LiNa₂S₄U [P2/m, #10] by r²SCAN → zz component of the Li electric-field-gradient tensor in its principal axis system -0.023 ×10²¹ V/m², (Vxx − Vyy)/Vzz at the Li site 0.99, magnitude of the Li quadrupole coupling constant 0.023 MHz, frequency of the uppermost Li NQR line 0.013 MHz
BaGe₇O₂₄Tm₆ [P2₁/m, #11] by r²SCAN (remark: 4f levels left out) → computed energy band gap 4.48 eV